Simulation summary

| crystal | symmetry | system | method | remark | result |
|---|---|---|---|---|---|
| alpha-quartz SiO2 | - | H in an interstitial position paired with a S atom occupying an O lattice site, net spin 1 μB at charge +2 and 0 μB at charge +1, in a metastable form at charge +1 | HISS | the same atoms are lower as another defect; the pair isn't bound at some charges; such values missed their lab check | vertical photoluminescence energy for electron capture at charge +2 6.80 eV; optical ionization energy (vertical) for hole detrapping from charge +2 2.17 eV |
| GaAs (gallium arsenide) | - | vacant As site paired with a Si atom occupying an As lattice site, net spin 0 μB at charge +2 and 1 μB at charge +1 | DD-r2SCAN | one charge is never the lowest (negative U); such values missed their lab check | vertical photoluminescence energy for electron capture at charge +2 0.59 eV; optical ionization energy (vertical) for hole detrapping from charge +2 0.76 eV |
| monoclinic HfO2 | P21/c | vacant O site paired with a Mg atom occupying a Hf lattice site, on the O site with 3 Hf neighbours at a mean 2.08 Å, net spin 1 μB at charge +1 and 0 μB at charge 0 | DFT-r2SCAN | one charge is never the lowest (negative U); such energies were too low in their lab check | vertical photoluminescence energy for electron capture at charge +1 3.27 eV |
| monoclinic ZrO2 | - | C atom occupying an O lattice site, on the O site with 3 Zr neighbours at a mean 2.09 Å, net spin 0 μB at charge +6 and 1 μB at charge +5 | DFT-r2SCAN | it has rearranged away from the named sites; one charge is never the lowest (negative U); an unsure charge correction; the host also self-traps holes; such energies were too low in their lab check | photon energy of vertical emission on hole capture at charge +5, if radiative 0.19 eV |
| GaP (gallium phosphide) | - | Pd atom occupying a Ga lattice site, net spin 3 μB at charge 0 and 2 μB at charge -1 | DFT-r2SCAN | the spin is unsure; such energies were too low in their lab check | vertical photoluminescence energy for electron capture at charge 0 1.07 eV; vertical absorption energy for exciting an electron from the defect at charge -1 to the conduction band 1.40 eV; photon energy of vertical emission on hole capture at charge -1, if radiative 0.45 eV; optical ionization energy (vertical) for hole detrapping from charge 0 0.78 eV |
| monoclinic Ga2O3 | - | H in an interstitial position paired with a S atom occupying an O lattice site, on the O site with 3 Ga neighbours at a mean 1.91 Å, net spin 1 μB at charge +2 and 0 μB at charge +1 | DFT-r2SCAN | one charge is never the lowest (negative U); the pair isn't bound at some charges; such energies were too low in their lab check | vertical photoluminescence energy for electron capture at charge +2 2.08 eV |
| GaN (gallium nitride) | - | Ta in an interstitial position, net spin 0 μB at charge +5 and 1 μB at charge +4 | HISS | the same atoms are lower as another defect; an unsure charge correction; such values missed their lab check | vertical photoluminescence energy for electron capture at charge +5 2.25 eV; vertical absorption energy for exciting an electron from the defect at charge +4 to the conduction band 3.85 eV; photon energy of vertical emission on hole capture at charge +4, if radiative 0.21 eV; optical ionization energy (vertical) for hole detrapping from charge +5 1.81 eV |
| HfZrO4 (hafnium zirconium oxide) | Pc | H in an interstitial position paired with a C atom occupying an O lattice site, on the O site with 2 Hf + 2 Zr neighbours at a mean 2.19 Å, net spin 1 μB at charge 0 and 0 μB at charge -1, in a metastable form at charge 0 | DFT-HSE06 | one charge is never the lowest (negative U); such energies were too low in their lab check | vertical photoluminescence energy for electron capture at charge 0 2.05 eV; vertical absorption energy for exciting an electron from the defect at charge -1 to the conduction band 4.18 eV |